Computed values

With r2SCAN+rVV10, we obtain for a surface Ga atom (bonded to 4 O, and to O of the adsorbate; 2.4 Å below the adsorbate-free surface's top heavy atom) beside reacted hexafluoroacetylacetone (enol) (split into C5HF6O2 (on Ga) and H (on O)) on amorphous InGaZnO₄ with a surface OH density of 6.9 nm⁻² (0.86 nm⁻² coverage) (remark: one small patch, and a learned potential made the glass; the surface is metastable, as it has a lower form; other products may be lower) a distance from Ga to its nearest bonded O neighbour of 1.87 Å, a maximum bond distance r_max(Ga–O) of 1.92 Å and a Ga(surface)-O(adsorbate) bond distance of 2.26 Å.